Simulation summary

- Ag₇PbCd₄Ge₄S₁₆ [P1]: r²SCANh density 4.88 g/cm³, energy above competing phases 57 meV/atom
- HfPd6Sn [P4/mmm]: r2SCAN meta-GGA density 12.22 g/cm³, energy above competing phases -1 meV/atom, cohesive energy 4.98 eV/atom, states at Fermi level 0.19 per eV per atom
- ordered Ag₂Te₀.₅Se₂.₅ [I4/m]: r²SCAN+rVV10 density 7.37 g/cm³, energy above competing phases 5 meV/atom, cohesive energy 2.94 eV/atom, states at Fermi level 0.44 per eV per atom
- SmTaB4 [P6/mmm]: r²SCAN+rVV10 density 9.78 g/cm³, energy above competing phases -19 meV/atom, states at Fermi level 0.12 per eV per atom